Q: What does DFT (r2SCAN) give for Pt₃Mg₂O₈ in R3̄m, no. 166?
A: The formation energy is -1.22 eV per atom.

Task: estimate the anisotropic Eliashberg theory in PBEsol result for Heusler InZrCu₂.
Answer: superconducting temperature by anisotropic Eliashberg theory 0.0 K

Task: estimate the DFT (r2SCAN) result for IrThSb in P6̄2m, no. 189.
Answer: volume 23.2 Å³ per atom

Q: What does phonons alone in r2SCAN, at 300 K give for AlPdMgSc in F4̄3m, no. 216?
A: The mean free path of electrons at 300 K in r2SCAN is 15.4 nm.